* AlB2-type VB2 [P6/mmm]: RPBE electronic density of states near the Fermi level (within about 0.2 eV) 0.394 states/eV per atom, mean Fermi speed 5.036 10⁵ m/s
* TaW [P4/nmm]: PBE electronic density of states near the Fermi level (within about 0.2 eV) 0.640 states/eV per atom, mean Fermi speed 6.763 10⁵ m/s, Drude ħω_p (rms average over x, y and z) 7.381 eV, Drude ħω_p (ab-plane component) 7.516 eV, c-axis unscreened plasma energy 7.104 eV, ⟨ρλ⟩ (orientational average) 7.218 10⁻¹⁶ Ω m²
* orthorhombic Ta2WMo2 [Fmmm], [001] axis strained uniaxially by +0.8%: PBEsol electronic density of states near the Fermi level (within about 0.2 eV) 0.551 states/eV per atom, total energy per atom referenced to zero strain 0.832 meV/atom, longitudinal stress in uniaxial tension (+) or compression (−) 2.022 GPa
* orthorhombic Ge3Si2C [Imm2], P = 10 GPa: PBE electronic density of states near the Fermi level (within about 0.2 eV) 0.095 states/eV per atom
* orthorhombic AuCuSn8 [C222], (100) biaxial strain, ε = -3.6%: r²SCAN electronic density of states near the Fermi level (within about 0.2 eV) 0.386 states/eV per atom
* NiAs-type NiBi [P63/mmc]: PBE electronic density of states near the Fermi level (within about 0.2 eV) 0.672 states/eV per atom, mean Fermi speed 5.857 10⁵ m/s, Drude ħω_p (rms average over x, y and z) 6.252 eV, Drude ħω_p (ab-plane component) 6.543 eV, c-axis unscreened plasma energy 5.626 eV, ⟨ρλ⟩ (orientational average) 9.039 10⁻¹⁶ Ω m²
* orthorhombic HfWO4 [Cmmm], (001) biaxial strain, ε = -1.5%: BLYP electronic density of states near the Fermi level (within about 0.2 eV) 0.828 states/eV per atom, total energy per atom referenced to zero strain 5.733 meV/atom, half-trace of the in-plane stress tensor (compression negative) -4.703 GPa
* WMo3SeTe7, sheet, +1% biaxial strain in its plane: PBEsol electronic density of states near the Fermi level (within about 0.2 eV) 0.290 states/eV per atom, total energy per atom referenced to zero strain 2.020 meV/atom, average in-plane stress σ2D (+ tensile, − compressive) 2.120 N/m
* tetragonal WReO6 [P4/mmm]: PBE electronic density of states near the Fermi level (within about 0.2 eV) 0.170 states/eV per atom
* orthorhombic In4O4SSe [Pmmm], (001) biaxial strain, ε = -1%: PBEsol (remark: doubtful) electronic density of states near the Fermi level (within about 0.2 eV) 0.024 states/eV per atom
* PbSiCSn [P3m1]: LDA electronic density of states near the Fermi level (within about 0.2 eV) 0.311 states/eV per atom
* cubic Ag2MgZnH6 [Fm-3m]: PBEsol electronic density of states near the Fermi level (within about 0.2 eV) 0.071 states/eV per atom